{"compound": "interstitial H near the interface of amorphous Al2O3 on amorphous InGaZnO4", "system": "6.5 Å into the amorphous InGaZnO4 from interface 2, bonded to 1 O at charge +1, bonded to 2 Zn at charge -1", "method": "TASK", "remark": "one site in one model; one charge is only metastable; the glass itself may hold the carrier; the same calculation in HSE06 missed its lab check", "Et − Ev (+1/-1), a-InGaZnO₄ [eV]": 2.73}
{"compound": "V_O with added N near the a-SiO₂/a-InGaZnO₄ interface (model 2)", "system": "at a depth of 0.5 Å in amorphous InGaZnO₄ from interface 2", "method": "HISS", "remark": "one site in one model; a metastable level in HSE06; the same calculation in HSE06 missed its lab check", "Et − Ev (+1/0), a-InGaZnO₄ [eV]": 1.89, "Et − Ev (0/-1), a-InGaZnO₄ [eV]": 2.09}